transition-state theory on ωB97M-V//r2SCAN+rVV10 predicts that the reaction O-H* + MoCp2H2 → O-MoH(C5H5)2* + H2 (MoCp2H2 = bis(cyclopentadienyl)dihydridomolybdenum) at a full inhibitor layer of bis(dimethylamino)dimethylsilane (bound by SiMe2(NMe2)2 + H* → SiC4H12N* + C2H7N; 2.1 per nm²), less one molecule per cell, on a-SiO2 (4.1 OH/nm²) (1.45 nm² periodic slab, gas held at 10 Pa) (remark: not checked against measurements; a spectator ligand has slipped on or left its metal; includes a rearrangement of the surface; one patch of a glass that a learned potential made; the reference layer relaxed to a lower form; the slab has a lower form; with estimated vibrations) has an Arrhenius activation energy of the surface reaction starting from the adsorbed state at 250 °C of 2.74 eV, a log10 of the rate constant from the adsorbed state in s⁻¹ at 250 °C of -13.6, a log10 of the reverse rate constant in s⁻¹ at 250 °C of -11.1 and a log10 of the reaction probability at 250 °C of -23.3.